Computed values

Formula & Space group & System & Functional & Remark & Result \\
\hline
Si(100)-(2×1) with the dangling bond of each dimer atom saturated by H & - & loss peak (mostly the Si-H stretch of SiH bonded to three Si) in the infrared difference spectrum (after less before, reacting groups only, field normal to the surface, 20 cm-1 line width) of the step Si-H* + Si(nPr)Cl3 → Si-Si(nPr)Cl2* + HCl, in-plane cell area of 1.2 nm² & r2SCAN+rVV10 & not checked against measurements; this method's intensities are noisy on Si and Ge, and weak ones by twofold or more; the product may have lower forms & equivalent single-line IR intensity of the bleach (peak-height basis, per cell) 53 km/mol \\
underdense amorphous InGaZnO$_{4}$ of density 4.75 g/cm³ & - & Ga atom (bonded to 4 O at 1.81 to 1.94 Å) (the lower in coupling of 2 such), quenched sample no. 1, free of defects & r2SCAN with semicore states & such values missed their lab check; a learned potential made the glass; the sign means little, as η is near 1 & ⁷¹Ga quadrupole coupling constant (C_Q) -23.3 MHz \\
freestanding ($\bar{1}$11)-oriented monoclinic ZrO$_{2}$ (P21/c) thin film with a thickness of 2 cation layers & - & surface loading of 4 H$_{2}$O for every 44 Å² of each face & PBEsol on r2SCAN+rVV10 geometries & not checked against measurements; some molecules are loosely bound and turn easily; sensitive to the arrangement of H & magnitude of the vacuum-level offset between the two faces 0.00 eV \\
quartz (silicon(IV) oxide) & P3$_{2}$21 & $\mathrm{F_{i}}$–$\mathrm{Al_{Si}}$, charge +1, spin 1/2, about C1 symmetry, nucleus: Si with 4 O at 1.60 to 1.62 Å, 3.63 Å from the atom with the most spin & r2SCAN on HSE06 geometries & a lower, rearranged state exists; HSE06, which gave the structure, may spread the hole too far; the isotropic part lacks core polarization & A$_{iso}$(²⁹Si) 12.3 MHz; silicon-29 dipolar hyperfine coupling constant (A∥ − A$_{iso}$)/2 -0.40 MHz \\
zirconium monosilicide & Cmcm & Zr excess of 0.2 at.% & PBEsol + transition-state theory with r2SCAN vibrations & the same calculation in r2SCAN missed its lab check on diffusion in compounds; a lower path may exist & -d ln D/d(1/k$_{BT}$) at 300 °C, D being the net-transport (not tracer) diffusivity of Si along a 4.08 eV; log₁₀ of the a-axis Si diffusivity for net mass transport (not the tracer diffusivity) in cm²/s at 100 °C -57.1; log₁₀ of the a-axis Si diffusivity for net mass transport (not the tracer diffusivity) in cm²/s at 300 °C -37.9; log₁₀ of the a-axis Si diffusivity for net mass transport (not the tracer diffusivity) in cm²/s at 400 °C -32.5 \\
Al_2 on NH-terminated TiN(111), NH filling every site of the next N layer & - & not reacted with the substrate & GGA-PBEsol & the same calculation in r2SCAN+rVV10 missed its lab check; an idealized termination & energy of the heaped or upright form less the flat-lying form 1.68 eV \\
pristine RuAl (110) facet & - & surface Ru atom (bonded to 6 Al and 4 Ru, and to Cl and Al of the adsorbate; 0.1 Å above the adsorbate-free surface's top heavy atom; one of 2 alike) beside intact adsorbed AlMeCl2, 1.00 nm⁻² coverage & PBEsol ΔSCF on r2SCAN+rVV10 geometries & its lab check passed, but had no case like this; at best metastable, as a reacted form is lower & ruthenium 3d5/2 core-electron binding energy shift (ΔCEBE) from the same level in the substrate 0.14 eV \\
bare Mo(110) & - & trimethoxy(propyl)silane adsorbed, 1.12 nm² cell, gas at 10 Pa & transition-state theory on optB88-vdW//r2SCAN+rVV10 & not checked against measurements; the adsorbed molecule has a nearly broken bond & log10 of the equilibrium site occupancy (fraction of sites) by the intact molecule at 250 °C, neglecting reactions -0.7 \\